Relaxed structures from a DFT study of the gas-phase protolysis ReCl5 + N2H4 → Re(NH2NH)Cl4 + HCl

They can include metastable forms and fragments. Learned potentials proposed many of the starting structures.

A free molecule (4 Cl, 3 H, 2 N and 1 Re atoms, triplet), relaxed in ωB97X-D3(BJ):
10
pbc="F F F"
Re 0.746 0.806 0.25
Cl 1.953 -0.144 1.97
Cl -0.505 1.651 -1.51
Cl 2.568 0.816 -1.057
Cl -0.037 2.408 1.602
N -0.303 -0.721 0.264
H -0.06 -1.417 0.965
N -1.439 -1.098 -0.439
H -1.68 -0.352 -1.084
H -1.242 -1.949 -0.961

A free molecule (4 Cl, 3 H, 2 N and 1 Re atoms, singlet), relaxed in ωB97X-D3(BJ):
10
pbc="F F F"
Re 0.751 0.814 0.244
Cl 1.955 -0.156 1.953
Cl -0.494 1.68 -1.51
Cl 2.548 0.737 -1.093
Cl -0.037 2.396 1.612
N -0.295 -0.705 0.268
H -0.058 -1.406 0.967
N -1.441 -1.068 -0.428
H -1.653 -0.342 -1.104
H -1.276 -1.949 -0.908

The reactants' complex (5 Cl, 4 H, 2 N and 1 Re atoms, triplet), relaxed in ωB97X-D3(BJ):
12
pbc="F F F"
Re 1.023 0.802 -0.018
Cl -0.673 1.786 -1.169
Cl 1.386 -0.582 -1.848
Cl 0.441 2.006 1.869
Cl 2.016 -0.763 1.282
Cl 2.708 2.133 -0.522
N -0.821 -0.511 0.562
H -1.51 0.133 0.945
H -0.556 -1.125 1.329
N -1.487 -1.322 -0.421
H -1.774 -0.676 -1.154
H -0.753 -1.88 -0.854

The reactants' complex (5 Cl, 4 H, 2 N and 1 Re atoms, triplet), relaxed in ωB97X-V:
12
pbc="F F F"
Re 0.974 0.78 -0.022
Cl -0.694 1.856 -1.146
Cl 1.31 -0.503 -1.936
Cl 0.454 1.909 1.933
Cl 1.969 -0.893 1.153
Cl 2.694 2.111 -0.467
N -0.817 -0.426 0.544
H -1.541 0.239 0.816
H -0.601 -0.952 1.391
N -1.423 -1.352 -0.377
H -1.653 -0.801 -1.205
H -0.672 -1.969 -0.684
